Computed values

| Compound | Symmetry | Method | 400–700 nm absorption cross section per volume of a sphere in water in the small-particle limit [μm²/μm³] | 700–1350 nm absorption cross section per volume of a sphere in water in the small-particle limit [μm²/μm³] |
|---|---|---|---|---|
| AgZnIn | P3m1, #156 | r2SCAN | 6.4 | 2.0 |
| HfNbRu2 | P4/mmm, #123 | r2SCAN | 8.6 | 5.2 |